First-principles data

TiSiTa2C4 in P2/m
functional: HSE06 hybrid DFT
density of states within about 0.2 eV of the Fermi energy: 0.258 states/eV per atom

Ba2Zn4Bi3P in C222, +3% (001) biaxial strain, out-of-plane dimension fixed
functional: DFT (PBEsol)
remark: without LO-TO splitting
highest Γ-point phonon frequency: 181 cm^-1

CsCl2 in C2/m
functional: HSE06 hybrid DFT
calculated E_gap: 4.11 eV

AgAlF6 in R-3
functional: PBEsol+D3(BJ)
remark: doubtful: it includes the strain energy of another functional's geometry
enthalpy of formation: -2.11 eV atom⁻¹

NbNi2 in Fd-3m
functional: r2SCAN meta-GGA
remark: without LO-TO splitting
highest Γ-point phonon frequency: 387 cm^-1

MoOBr2Cl2 in P1
functional: rVV10
maximum phonon frequency at Γ (simulation cell): 924.0 cm^-1
ΔH_mix relative to MoOCl4 (I4) and MoOBr4 (I4): -0.668 meV/atom

Cu4SiGeS4Te2 in Cm
functional: DFT-LDA
remark: doubtful: it includes the strain energy of another functional's geometry
ΔH_mix relative to Cu2GeS2Te (Imm2) and Cu2SiS2Te (Imm2): 1.317 meV/atom

PdNi2Ga in P4/mmm
functional: AM05
atomic volume: 12.1 Å3/atom

ScAgGaSn in Pmmm
functional: DFT (PBEsol)
Poisson's ratio (Voigt–Reuss–Hill average): 0.299
polycrystalline longitudinal elastic wave velocity v_l: 4.335 km/s
polycrystalline transverse sound velocity: 2.320 km/s
Debye temperature (elastic): 289.6 K

K2AgI2Br in Immm
functional: HSE12
calculated E_gap: 3.68 eV

VGaF6 in R-3, +1.5% biaxial strain in the (0001) plane
functional: DFT (PBEsol)
remark: without LO-TO splitting
highest Γ-point phonon frequency: 630 cm^-1

CsLiGeF6 in P312, +3% biaxial strain in the (0001) plane
functional: SevenNet-l3i5 (machine-learned potential)
atomic volume: 18.2 Å3/atom

RbKCaPbO4 in P2/m
functional: DFT (PBEsol)
hole conductivity effective mass (directional harmonic mean): 1.302 mₑ
Hill-averaged shear modulus G_H: 40.10 GPa
aggregate Young's modulus Y (VRH): 101.8 GPa
maximum phonon frequency at Γ (simulation cell): 446.5 cm^-1
ΔH_mix relative to K2CaPbO4 (P2/m) and Rb2CaPbO4 (P2/m): 16.17 meV/atom
Poisson's ratio (Voigt–Reuss–Hill average): 0.269

MgNbVO2F8 in Cm, +3.6% uniaxial strain parallel to [100]
functional: DFT-LDA
E_strain: 2.073 meV/atom
axial stress under uniaxial loading (tensile positive): 1.366 GPa

CaCdGe in P4/nmm
functional: HSEsol
calculated E_gap: 0.00 eV

Ca2FeO3 in P-3m1
functional: r2SCAN meta-GGA
softest optical mode frequency at q = 0 (negative if unstable): 136.8 cm^-1

TaRh5 in Cmmm
functional: r2SCAN meta-GGA
cell parameter a: 3.849 Å
b lattice parameter: 11.50 Å
lattice parameter c: 3.861 Å
mass per unit volume: 13.51 g/cm³
mean nearest-neighbour distance: 2.688 Å

ZnCN2 in I-42d
functional: r2SCAN meta-GGA
static dielectric constant: 6.7

LuCuGa in P63/mmc
functional: DFT (PBEsol)
softest optical mode frequency at q = 0 (negative if unstable): 65.39 cm^-1

K2LiAs in R3m
functional: r2SCAN meta-GGA
conduction-band effective mass: 0.18 mₑ

Cd2PbSTe2 in P3m1
functional: PET-OMat-S (machine-learned potential)
atomic volume: 35.8 Å3/atom

ZnGaPS in R3m
functional: DD-RSH-CAM
calculated smallest direct gap: 3.126 eV

BeHgZn2S4 in R3m
functional: DFT (PBEsol)
Debye temperature (elastic): 304.4 K

Ti2CGe MAX phase in P63/mmc, biaxial ε_∥ = +1.5%, (10-10) plane
functional: r2SCAN meta-GGA
atomic volume: 13.6 Å3/atom